When SiCl2CH3 adsorbed on the silicon-terminated (021) face of the C49 polymorph of TiSi2 (a axis shortest, b axis longest) is calculated with rev-vdW-DF2, the d_min(Si_ads-Si_surf) is 2.35 Å, the d_C–H of the adsorbed species is 1.10 Å, the d_C–Si of the adsorbed species is 1.86 Å and the maximum Si–Cl bond distance in the adsorbate is 2.10 Å.

We ran rev-vdW-DF2//r2SCAN+rVV10 on SiH2I2 adsorbed on silicon (100) surface, 2×1 dimer reconstruction, with one hydrogen atom on each dimer atom (1.18 nm² supercell) (remark: not checked against measurements) and found that its molecular ΔE_ads (negative for binding) is -0.38 eV.

When interstitial Ti in β-Si3N4 (P63/m) (charge 0, spin 1, about Ci symmetry) is calculated with r2SCAN on HSE06 geometries (remark: this charge is never the stable one), the summed spin population Σρ(N) is 0.28 electrons, the summed spin population Σρ(Si) is 0.10 electrons and the summed spin population Σρ(Ti) is 1.62 electrons.

When loss of one Cl atom from adsorbed SiCl2CH2CHCH2 to the surface, forming SiClCH2CHCH2* and Cl*, on Si-terminated CoSi2(111) is calculated with harmonic transition-state theory on RPBE//rev-vdW-DF2, the log10 k_fwd (s⁻¹) at 200 °C is 8.3, the log10 k_fwd (s⁻¹) at 300 °C is 9.1, the log10 k_fwd (s⁻¹) at 400 °C is 9.6 and the log10 of the backward rate constant in site⁻¹ s⁻¹ at 300 °C and unit coverages is 10.6.

When AlI/Al3Sc(111) with mixed Al/Sc termination is calculated with optB88-vdW//rev-vdW-DF2 (remark: the same calculation in rev-vdW-DF2 missed its lab check on binding energies), the Gibbs free energy change on adsorption (harmonic) at 200 °C and 10 Pa is -0.84 eV, the Gibbs free energy change on adsorption (harmonic) at 300 °C and 10 Pa is -0.59 eV and the Gibbs free energy change on adsorption (harmonic) at 400 °C and 10 Pa is -0.35 eV.

When the reaction PH3(g) → PH2* + H* (dissociative adsorption) at two bonded surface atoms (bare Ge and bare Ge) on otherwise H-covered Si(110) (1.25 nm² cell) is calculated with HSE06-D3(BJ)//r2SCAN+rVV10 with a ωB97M-V cluster correction (remark: r2SCAN+rVV10 missed its lab check on barriers), the barrier height referenced to the adsorbed state is 1.10 eV, the E_TS relative to separated reactants is 0.19 eV and the reverse barrier height E_b,rev is 1.99 eV.

We ran DD-RSH-CAM on a substitutional K atom in diamond (C) and found that its nearest-neighbor K-C distance (charge state +1) is 1.83 Å, its Δr(K) from the lattice site, q = +1 is 0.40 Å, its nearest-neighbor K-C distance (charge state 0) is 1.76 Å, its Δr(K) from the lattice site, q = 0 is 0.56 Å, its nearest-neighbor K-C distance (charge state -1) is 1.95 Å and its Δr(K) from the lattice site, q = -1 is 0.28 Å.

We ran HSE06 ΔSCF on r2SCAN+rVV10 geometries on a C atom (in C2H6Si; bonded to 3 H and Si; one of 2 alike) of the adsorbed product of the step O-H* + O-SiMe2(NMe2)* → (O)2SiMe2* + HNMe2 (earlier: SiMe2(NMe2)2 binds at O-H and loses NMe2 as HNMe2) on a-SiO2 (4.1 OH/nm²) (coverage = 0.69/nm2) (remark: its lab check passed, but had no case like this; one small patch, and a learned potential made the glass; the surface is metastable, as it has a lower form; the product may have lower forms) and found that its carbon 1s ionisation energy referred to the adsorbate-free surface's vacuum level after calibration against a single measured line is 290.15 eV.

When an In atom (bonded to 5 O; 3.85 Å from the defect) at interstitial H (charge +1; as a hydroxyl; nearest metals In at 2.4 Å, In at 2.6 Å, In at 2.7 Å, In at 2.7 Å and Ga at 2.9 Å) in amorphous In-Ga oxide (In:Ga = 2:1) is calculated with r²SCAN (remark: such values missed their lab check, which had only other elements; a learned potential made the glass), the ¹¹⁵In quadrupolar coupling constant C_Q is -274 MHz and the EFG asymmetry parameter η is 0.75.

When the N_O defect in a-In-Zn-O (In/Zn = 1/2) (charge -1, as a nitride ion, with N bonded to Zn at 1.89 Å, Zn at 1.98 Å, Zn at 2.00 Å, In at 2.21 Å) is calculated with r²SCAN (remark: a learned potential made the glass), the highest harmonic wavenumber of the defect with the host atoms frozen is 606 cm⁻¹ and the Bader charge q_Bader of that N is -1.54 e.

When the reaction Hf(NMe2)4 → C8H23HfN4* + H* (by C-H scission; Hf(NMe2)4 = tetrakis(dimethylamido)hafnium) at a full inhibitor layer of trimethoxy(propyl)silane (bound by Si(nPr)(OMe)3 → SiC6H15O3* + ½ H2; 1.8 per nm²) on bare Pt(111) (1.67 nm² cell, gas at 10 Pa) is calculated with transition-state theory on rev-vdW-DF2//r2SCAN+rVV10 (remark: not checked against measurements; assumes that the H is carried off; with estimated vibrations), the log10 of net reaction events per site per second at 150 °C, disregarding competing reactions is -5.6, the log10 of net reaction events per site per second at 250 °C, disregarding competing reactions is -5.7 and the log10 of net reaction events per site per second at 350 °C, disregarding competing reactions is -5.7.

When the reaction AlH(CH3)2(g) + Si2Cl6(g) → Al(SiCl3)(CH3)2(g) + SiHCl3(g) is calculated with ωB97X-D3(BJ), the Al–H bond distance (reacting bond, first reactant) is 1.59 Å, the Mayer bond order of the first reactant's reacting aluminum–hydrogen bond is 0.94, the Hirshfeld charge of Al in the first reactant is 0.55 e, the d(Si–Si) of the reacting bond in the second reactant is 2.31 Å, the Mayer bond order for the Si-Si bond of the second reactant that undergoes reaction is 0.90 and the Hirshfeld charge of the reacting Si atom in the second reactant is 0.24 e.

When a surface Ni atom (bonded to 4 Si, and to C and Ni of the adsorbate; 0.3 Å above the adsorbate-free surface's top heavy atom) beside reacted Ni(CO)4 (split into C3NiO3 (on Ni and Si) and CO (on Ni)) on clean (010) face of orthorhombic NiSi (Pnma, shortest axis b) (coverage = 0.89/nm2) is calculated with PBEsol ΔSCF on r2SCAN+rVV10 geometries (remark: its lab check passed, but had no case like this; the thin slab distorts; the surface is metastable, as it has a lower form; other products may be lower), the Ni 2p3/2 core-level shift with respect to the substrate line is -0.18 eV.

When P-substituted 2H-WSe2 (P63/mmc, 1.56% of Se replaced, N_P = 5.0×10²⁰ cm⁻³) (non-SOC calculation, bulk layered phase, ordered array of charge-neutral dopants, undoped lattice constants from r2SCAN+rVV10) is calculated with LAK on r2SCAN+rVV10 geometries (remark: not checked against measurements; the sampled k-points may miss some valleys), the distance of E_F below the VB edge is 0.241 eV and the height of the conduction-band minimum (CBM) above the Fermi energy is 1.379 eV.

When a Zn atom (bonded to 4 O; 3.42 Å from the defect) at an O vacancy (charge 0; the missing O was bonded to 3 In; nearest metals In at 1.4 Å, In at 2.1 Å, In at 2.4 Å, In at 3.3 Å and In at 3.3 Å) in a-InZnO (In:Zn = 2:1) is calculated with HSE06 on r2SCAN geometries (remark: such values missed their lab check; a learned potential made the glass), the ⁶⁷Zn quadrupole coupling constant (C_Q) is 26.0 MHz.

When the gas-phase dissociative electron attachment e⁻ + SiMe2(NHMe) → SiMe2⁻ + NHMe is calculated with CCSD(T)//ωB97X-D3(BJ) (remark: not checked against measurements), the 0 K thermochemical threshold energy is 2.70 eV.

We ran HSE06 on polar orthorhombic ZrO2 (space group Pca2_1) with 12.5% of the cations replaced by Ta and 6.25% of the anions replaced by N (stress-free, Zr28Ta4O60N4 SQS supercell, one configuration) (remark: not checked against measurements) and found that its Hill bulk modulus, B_H is 212 GPa and its Hill-averaged shear modulus is 111 GPa.

We ran HISS + transition-state theory with a kT/h prefactor on a near-interface Si dangling-bond defect (two Ge neighbors, one Si neighbor) in HfO2/SiO2/strained Si0.75Ge0.25(001) (lattice-matched in plane to Si) (0.6 Å into the Si0.75Ge0.25 from interface 4, the lower (001) face of Si0.75Ge0.25 against SiO2, total charge 0, reaction: Si• + H2 → Si-H + H) (remark: one path at one site in one model; the released atom ends up bonded, not free; an end point may not be fully relaxed; more than one step, with one saddle converged; the same calculation in HSE06 missed its lab check) and found that its base-10 logarithm of the zero-point-corrected forward rate in s⁻¹ at 125 °C is 1.4 and its base-10 logarithm of the zero-point-corrected forward rate in s⁻¹ at 400 °C is 6.4.

We ran rev-vdW-DF2 on the reaction Al(CH3)3(g) + 1/3 [CuI]3(g) → Cu(s) + Al(CH3)2I(g) + CH3(g) (remark: this method missed its lab check, putting depositions too far uphill) and found that its E_elec(products) − E_elec(reactants) is 0.82 eV, its reaction free energy at 200 °C with each gas at 1 bar is 0.35 eV, its reaction free energy at 300 °C with each gas at 1 bar is 0.26 eV and its reaction free energy at 400 °C with each gas at 1 bar is 0.18 eV.

We ran HSE06//r2SCAN+rVV10 on the removal of one surface atom as Ge(g) on originally adsorbate-free Ge(100) with buckled dimer rows in p(2×2) order, with 6.3 N nm⁻² added by adsorption (1.28 nm² surface cell) (remark: not checked against measurements; a rebuilt layer, which a real surface needn't reach; an upper bound) and found that its energy required for removal at the least strongly held site found, any ligands being taken from the surface is 5.23 eV.

We ran HSE06+rVV10 on r2SCAN+rVV10 geometries on one K atom on free-standing monolayer h-BN with a four-atom hole (one N and its three neighbours) (remark: the same calculation in r2SCAN+rVV10 missed its lab check) and found that its E_ads at the most favorable site, referenced to the isolated atom, positive for binding is 4.16 eV, its energy of the transition state for crossing the sheet, with the free atom as zero is -3.73 eV, its energy relative to an adatom on the pristine sheet at its deepest site is -3.97 eV and its energy change from an adatom on the pristine sheet to the transition state for crossing the sheet is -3.54 eV.

We ran HSE06 on a F-for-P substitution in zinc-blende AlP (q = +2, with off-site relaxation of the fluorine atom) and found that its F self-force constant along the softest principal axis is 3.0 eV/Å², its intermediate principal on-site spring constant k_mid of fluorine is 3.9 eV/Å² and its F self-force constant along the stiffest principal axis is 6.3 eV/Å².

We ran LDA on tetragonal (P42/nmc) HfO2 with Zr on 75% of the cation sites (stress-free, one quasi-random Zr24Hf8O64 cell) (remark: not checked against measurements) and found that its direction-averaged optical permittivity is 5.50.

We ran PBEsol (partly with r2SCAN force constants) + T-matrix and Boltzmann transport on an Y-for-B substitution in zinc-blende BP (F-43m) (1×10²⁰ cm⁻³ neutral defects, Y displaced from the lattice site after relaxation) (remark: the same calculation in r2SCAN missed its lab check; from a small supercell, whose images affect the defect strongly) and found that its average inverse relaxation time for phonon-defect scattering at 1.5 THz is 1.3 ns⁻¹, its average inverse relaxation time for phonon-defect scattering at 2 THz is 160 ns⁻¹, its average inverse relaxation time for phonon-defect scattering at 3 THz is 24 ns⁻¹, its average inverse relaxation time for phonon-defect scattering at 4 THz is 160 ns⁻¹, its average inverse relaxation time for phonon-defect scattering at 6 THz is 160 ns⁻¹ and its average inverse relaxation time for phonon-defect scattering at 8 THz is 150 ns⁻¹.